crystal  space group  system  theory  remark  result
tetragonal LiCdH2  P4/mmm  -  r2SCAN  -  ρ_calc 4.250 g cm⁻³; average nearest-neighbor distance 2.094 Å; cell parameter a 3.921 Å; unit-cell parameter c 3.085 Å; ⟨d⟩ from the Cd site to its 4 NNs 1.960 Å
orthorhombic In2GaS3  Immm  +0.75% (001) biaxial strain  PBE  -  D(E) averaged from about 0.2 eV below to about 0.2 eV above EF 0.311 states/eV per atom; strain energy Es 0.573 meV atom⁻¹; average of the two in-plane principal stresses (tension taken as positive) 0.640 GPa
ilmenite-type SnMnO3  R-3  -  PBEsol  -  highest spin moment of any atom 4.000 Bohr magnetons
tetragonal LuNbO4  P-4m2  -  PBE  without LO-TO splitting  highest optical phonon frequency at Γ 623 cm⁻¹